Calculated properties

[r2SCAN+rVV10] C17H18N2O2 in #2: occupation n_2p per C atom = 2.8, band center ε_2p − E_VBM of occupied C states = -5.12 eV, occupation n_1s per H atom = 0.7, band center ε_1s − E_VBM of occupied H states = -5.49 eV, occupation n_2p per O atom = 4.7, band center ε_2p − E_VBM of occupied O states = -3.08 eV
[r2SCAN+rVV10] LuInBr6 in #5: occupation n_4p per Br atom = 5.3, band center ε_4p − E_VBM of occupied Br states = -1.38 eV
[r2SCAN] Ag2Au7Ge2 in #71: occupation n_4p per Ge atom = 2.9, band center ε_4p − E_F of occupied Ge states = -4.38 eV
[r2SCAN+U] SrCo(PO4)2 in #2: occupation n_3d per Co atom = 6.8, band center ε_3d − E_VBM of occupied Co states = -4.74 eV, occupation n_3p per P atom = 1.0, band center ε_3p − E_VBM of occupied P states = -4.86 eV, occupation n_2p per O atom = 5.0, band center ε_2p − E_VBM of occupied O states = -2.79 eV
[r2SCAN+rVV10] C12H14O4S in P21: occupation n_2p per C atom = 2.8, band center ε_2p − E_VBM of occupied C states = -4.29 eV, occupation n_1s per H atom = 0.7, band center ε_1s − E_VBM of occupied H states = -4.89 eV, occupation n_2p per O atom = 4.6, band center ε_2p − E_VBM of occupied O states = -3.35 eV
[r2SCAN] TiFe14Ga in #65: occupation n_4p per Ga atom = 2.9, band center ε_4p − E_F of occupied Ga states = -3.71 eV
[r2SCAN] Zr2NiRh5 in #55: occupation n_4d per Zr atom = 3.0, band center ε_4d − E_F of occupied Zr states = -2.92 eV, occupation n_3d per Ni atom = 8.8, band center ε_3d − E_F of occupied Ni states = -1.70 eV, occupation n_4d per Rh atom = 8.3, band center ε_4d − E_F of occupied Rh states = -2.67 eV
[r2SCAN] Ba2CdAmO6 in #225: occupation n_5p per Ba atom = 5.9, band center ε_5p − E_VBM of occupied Ba states = -11.63 eV, occupation n_4d per Cd atom = 9.9, band center ε_4d − E_VBM of occupied Cd states = -6.92 eV, occupation n_6d per Am atom = 1.7, band center ε_6d − E_VBM of occupied Am states = -3.51 eV